According to r2SCAN+rVV10//rev-vdW-DF2, RuO(EtCp) adsorbed on Ru(10-15) (remark: the same calculation in rev-vdW-DF2 missed its lab check) has a formation energy (against Ru(s), CH4(g), H2O(g) and H2(g)) of 4.89 eV.

According to DFT (PBEsol), the Mo adatom on bcc Mo(321) (ideal cut) (remark: not checked against measurements) has a formation energy (against the bulk) of 0.63 eV.